First-principles data

* pyrite-type HAlO₂: DFT (LDA) mean electron effective mass 0.38 m_e
* NaLiY₂Te₄ in Cm: DFT (LDA) mean electron effective mass 0.41 m_e
* MgTeO in R3: DFT-PBE mean electron effective mass 0.50 m_e
* 15R-SiC in R3m: AM05 mean electron effective mass 0.35 m_e; vs lab value: electron mass 1 m_e (15R)
* GaAl₂As₃ in P3m1, +0.8% uniaxial strain along [1-100]: MS2 mean electron effective mass 0.10 m_e
* WMoTe₄ in P6̄m2, at 6 GPa: rev-vdW-DF2 mean electron effective mass 0.37 m_e
* cubic perovskite BTO, -1.5% biaxial strain in the (110) plane: DFT-PBE mean electron effective mass 0.57 m_e; vs lab value: unstrained BaTiO3 (phase not stated): electron mass 10 m_e (smallest effective mass, slightly oxygen-deficient)
* GaAl₂As₂P in Cm: AM05 (remark: doubtful) mean electron effective mass 0.34 m_e
* WMoS₄, 2D sheet: optB88-vdW mean electron effective mass 0.41 m_e
* LaScO3 in P3m1, at 16 GPa: mBJ (remark: doubtful) mean electron effective mass 1.66 m_e
* MgZn3O4 in P3m1, -1% biaxial strain in the (0001) plane: DFT-PBEsol mean electron effective mass 0.20 m_e
* ScGa₂AlO₆ in R3, R3 order with 54% unlike pairs: DFT-r2SCAN mean electron effective mass 0.39 m_e